DFT results

Q: What does PBE give for a two-dimensional structure of niobium tin molybdenum sulfide (Nb2SnMoS8) (uniaxial Δa/a_0 = +3.2%, with a the shortest lattice vector)?
A: The electron work function is 5.95 eV.

Q: What does PBEsol give for a sheet of WVSe2Te2 (+1.5% uniaxial strain along a shortest lattice vector) (remark: doubtful)?
A: The electron work function is 4.72 eV.

Task: estimate the r2SCAN result for a two-dimensional structure of niobium telluride (NbTe2).
Answer: electron work function 5.13 eV

Task: estimate the r2SCAN result for a sheet of TaWS4 (+1.5% uniaxial strain in its plane, at right angles to a shortest lattice vector).
Answer: electron work function 6.00 eV

Task: estimate the LDA result for a two-dimensional structure of vanadium niobium selenide (VNbSe4) (cell parameters taken from VNbS4).
Answer: electron work function 5.58 eV

Task: estimate the LDA result for a two-dimensional structure of hafnium vanadium sulfide (HfVS4) (in-plane uniaxial ε = +1.6%, ⊥ shortest lattice translation).
Answer: electron work function 6.07 eV

Q: What does MS2 give for a two-dimensional structure of TiZrSe2Te2 (remark: doubtful)?
A: The electron work function is 4.98 eV.

Task: estimate the PBE result for a two-dimensional structure of MoReS2Se2 (isotropic in-plane strain of +1.6%).
Answer: electron work function 4.30 eV

Task: estimate the revPBE result for a two-dimensional structure of WVS2Se2 (cell parameters taken from WMoS2Se2) (remark: doubtful).
Answer: electron work function 5.23 eV

Task: estimate the LDA result for a two-dimensional structure of sodium gallium selenide (NaGaSe2) (remark: doubtful).
Answer: electron work function 5.40 eV

Q: What does PBEsol give for a two-dimensional structure of AlVSe2Te2 (remark: doubtful)?
A: The electron work function is 5.20 eV.

Task: estimate the PBEsol result for a two-dimensional structure of tantalum sulfide (TaS2) (isotropic in-plane strain of -1.6%).
Answer: electron work function 5.91 eV